Compound, Case, Functional, Remark, Result
"gallium dangling bond back-bonded to three N atoms with an Cl atom added, near the interface of SiO2 on the polar faces of GaN", "Ga-face GaN(0001)/SiO2, interface no. 1, 0.6 Å on the GaN side", TASK, one site in one model; one charge is only metastable; a lower structure may be missing; the passivant also bonds to other atoms; the passivant doesn't stay bonded at the defect; the defect moves or rebonds away from this site; the same calculation in HSE06 missed its lab check, thermodynamic charge transition level ε(+2/0) referenced to the GaN valence band maximum -0.81 eV; thermodynamic charge transition level ε(+1/0) referenced to the GaN valence band maximum -0.74 eV
V_N defect in the interface region of HfO2 on GaN(0001), "depth 0.9 Å in GaN, interface 2 = N-polar (000-1) GaN meeting HfO2, 3 Ga + 1 Hf nearest neighbours", hybrid DFT (HSE06), one site in one model; one charge is only metastable; this method missed its lab check, thermodynamic charge transition level ε(-1/-2) referenced to the GaN valence band maximum 3.76 eV; (-1/-2) charge transition level below the CBM of GaN -0.55 eV; -1/-2 trap level above the valence band edge of amorphous HfO2 4.44 eV; (-1/-2) charge transition level below the CBM of amorphous HfO2 1.12 eV; thermodynamic charge transition level ε(-1/-3) referenced to the GaN valence band maximum 3.57 eV; (-1/-3) charge transition level below the CBM of GaN -0.36 eV
V_N defect in the interface region of Al2O3 on GaN(0001), "N-face GaN(000-1)/Al2O3, interface no. 2, 0.9 Å on the GaN side", HISS, one site in one model; a metastable level in HSE06; includes a wider rearrangement of the stack; the defect moves or rebonds away from this site; an unsure charge correction; the same calculation in HSE06 missed its lab check, thermodynamic charge transition level ε(+3/+2) referenced to the GaN valence band maximum 2.79 eV
N vacancy near the interface of a Si3N4 layer on the polar faces of GaN, "a-Si3N4/GaN(000-1) N-face, interface 2, 2.2 Å into the a-Si3N4, site bonded to 3 Si", DFT (r2SCAN), one site in one model; one charge is only metastable; the glass itself may hold the carrier; the same calculation in HSE06 missed its lab check, thermodynamic charge transition level ε(0/-1) referenced to the GaN valence band maximum 3.35 eV
interstitial oxygen close to the interface between Al2SiO5 and GaN(0001), "1.3 Å into the GaN from interface 2, the N face, (000-1), of GaN against Al2SiO5, bonded to 4 Ga at charge +2, bonded to 3 Ga at charge -2", TASK, one site in one model; includes a wider rearrangement of the stack; the same calculation in HSE06 missed its lab check, thermodynamic charge transition level ε(0/-2) referenced to the GaN valence band maximum 2.13 eV
Ga vacancy point defect near the junction of GaN(0001) and Al0.5Ga0.5N lattice-coherent with it in the plane, "interface 2: N-polar GaN(000-1) in contact with Al0.5Ga0.5N, site 3.5 Å into Al0.5Ga0.5N with 4 N neighbours", hybrid DFT (HSE06), one site in one model; the defect moves or rebonds away from this site; this method missed its lab check, thermodynamic charge transition level ε(+3/0) referenced to the GaN valence band maximum 0.53 eV; (+3/0) charge transition level below the CBM of GaN 2.68 eV; thermodynamic charge transition level ε(+3/0) referenced to the Al0.5Ga0.5N valence band maximum 0.94 eV; (+3/0) charge transition level below the CBM of Al0.5Ga0.5N 3.20 eV
a Ga vacancy near the interface of pseudomorphic Al0.25Ga0.75N on GaN(0001), "1.0 Å into the Al0.25Ga0.75N from interface 2, the N face, (000-1), of GaN against Al0.25Ga0.75N, at a site bonded to 4 N", DFT (r2SCAN), one site in one model; one charge is only metastable; the defect moves or rebonds away from this site; not converged with the cell's size; the same calculation in HSE06 missed its lab check, thermodynamic charge transition level ε(+4/+3) referenced to the GaN valence band maximum -0.48 eV